Simulation summary

At the GGA-PBE level, Ge1 O6 Si2 in C222, No. 21 (under biaxial strain of -1.5% in the (001) plane, other dimensions fixed) shows a total energy per atom referenced to zero strain of 5.665 meV/atom and a mean in-plane stress (negative in compression) of -3.745 GPa.
At the GGA-PBEsol level, wurtzite cadmium(II) selenide (uniaxial [0001] strain of -1%) shows a total energy per atom referenced to zero strain of 0.567 meV/atom and a uniaxial stress (tension positive) of -0.585 GPa.
At the PET-OMat-S (machine-learned potential) level, Nb2MoRu9 in P4/mmm (-4.5% biaxial strain in the (110) plane, other dimensions held) shows a total energy per atom referenced to zero strain of 133.8 meV/atom and a mean in-plane stress (negative in compression) of -36.86 GPa.
At the optB88-vdW level, 2H-tungsten(IV) selenide in P6<sub>3</sub>/mmc, No. 194 (-3.6% strain along [0001], no Poisson relaxation) shows a total energy per atom referenced to zero strain of 5.011 meV/atom and a uniaxial stress (tension positive) of -2.276 GPa.
At the SevenNet-l3i5+D3(BJ) (machine-learned potential) level, rhombohedral barium metatitanate ([0001]–[11-20] shear strain: +3%) shows a total energy per atom referenced to zero strain of 1.273 meV/atom and a τ<sub>shear</sub> of 0.958 GPa.
According to GGA-PBEsol, AlPO4 in I-4 (-2.25% biaxial strain in the (001) plane) has a total energy per atom referenced to zero strain of 1.611 meV/atom and a mean in-plane stress (negative in compression) of -0.731 GPa.
According to WC, cubic SrF2 in Fm-3m (-0.5% biaxial strain in the (110) plane) has a total energy per atom referenced to zero strain of 0.348 meV/atom and a mean in-plane stress (negative in compression) of -0.713 GPa.
At the PET-MAD-S 1.6 (machine-learned potential) level, Mo1 O6 Re1 in P4/mmm, No. 123 (under biaxial strain of +2% in the (001) plane, other dimensions fixed) shows a total energy per atom referenced to zero strain of 19.98 meV/atom and a mean in-plane stress (negative in compression) of 11.36 GPa.